Computed values

Q: What does r2SCAN give for ordered Sr0.25Ca0.75O (Cmmm) (temperature: 600)?
A: The lattice thermal conductivity along c at 600 K by the Boltzmann equation in r2SCAN is 4.80 W/(m K).

Q: What does r2SCAN+rVV10 give for CdAl4As4Se (R3m) (temperature: 600)?
A: The lattice thermal conductivity along c at 600 K by the Boltzmann equation in r2SCAN is 2.30 W/(m K).

Task: estimate the r2SCAN result for Sn2CdMgAs4 (I-4) (temperature: 600).
Answer: lattice thermal conductivity along c at 600 K by the Boltzmann equation in r2SCAN 3.69 W/(m K)

Task: estimate the r2SCAN result for ScMgCsS3 (Cmcm) (temperature: 600).
Answer: lattice thermal conductivity along c at 600 K by the Boltzmann equation in r2SCAN 1.32 W/(m K)

Task: estimate the r2SCAN+rVV10 result for Ba8P5Br (I-4) (temperature: 600).
Answer: lattice thermal conductivity along c at 600 K by the Boltzmann equation in r2SCAN 0.71 W/(m K)

Q: What does r2SCAN+rVV10 give for chalcopyrite CdSiAs2 (temperature: 600)?
A: The lattice thermal conductivity along c at 600 K by the Boltzmann equation in r2SCAN is 2.98 W/(m K).

Task: estimate the r2SCAN result for ordered Mg0.75Zn0.25S (P-43m) (temperature: 600).
Answer: lattice thermal conductivity along c at 600 K by the Boltzmann equation in r2SCAN 7.98 W/(m K)